BaBi3 (space group C2/m)
functional: r2SCAN+rVV10
real dielectric function ε1(633 nm): 9.3
imaginary part of the dielectric constant at a wavelength of 633 nm: 27

K3PbCu2F9 (space group P-3m1)
functional: HSE06
calculated Eg: 2.66 eV